DFT results

formula	symmetry	functional	mean lattice thermal conductivity at 300 K [W/(m K)]	mean lattice thermal conductivity at 300 K with a single isotope of each element [W/(m K)]
orthorhombic ordered In0.25Al0.75P	Pmm2	PET-OMAD-S+D3(BJ) (machine-learned potential)	23.41	23.45